DFT results

We ran r2SCAN on diffusion of interstitial silicon in Nb2N (P-31m, No. 162) and found that its Q_Bader(Si), lowest-energy state is -1.01 e, its Si magnetic moment in the lowest-energy configuration is 0.0 Bohr magnetons, its ground-state relaxation volume is 16.6 Å3, its shortest Si-Nb distance in the lowest-energy state is 2.34 Å and its shortest Si-N distance in the lowest-energy state is 2.73 Å.